Ca₂(OH)₂IBr [#8] | DFT-r2SCAN | hole density of states mass 5.3 m_e | effective density of valence states at 300 K 3e+20 per cm³ | distance to the next valence band 0.65 eV
PtP2Br8 [C2/m] | DFT-HSE06 | calculated least direct gap 2.40 eV | calculated band gap with spin-orbit coupling 2.25 eV | calculated least direct gap with spin-orbit coupling 2.27 eV
LaAu₄Zn₂ [#139] | DFT-r2SCAN | resistivity times mean free path along worst axis 14.3 ×10⁻¹⁶ Ω m²
VP5O15 [P21/m] | r2SCAN+rVV10 | elastic constant (C11) 66.4 GPa | elastic constant (C12) 23.4 GPa | elastic constant (C13) 4.1 GPa | elastic constant (C22) 99.4 GPa | elastic constant (C23) 13.6 GPa | elastic constant (C33) 34.3 GPa
Ge3AsTe6 [P21/m] | r2SCAN+rVV10 | resistivity times mean free path along worst axis 102 ×10⁻¹⁶ Ω m²
Ta2RuTe4 [P-1] | r2SCAN+rVV10 | formation energy -0.4 eV/atom
Pd₆Au₂Sb [#12] | DFT-r2SCAN | unscreened plasma energy of free electrons 3.95 eV | least unscreened plasma energy over polarisations 3.70 eV | plasmonic quality −ε1/ε2 at 633 nm 0.59 | sunlight absorbed by an opaque piece 33 % | daylight through a 10 nm film 25 % | width of hyperbolic range 0.00 eV
C19H14O2 [P-1] | r2SCAN+rVV10 | electron mass (at 8° from a) 1.2 m_e | electron mass (at 8° from the normal to the ac plane) 2.2 m_e | electron mass (at 2° from the normal to the ab plane) 7.2 m_e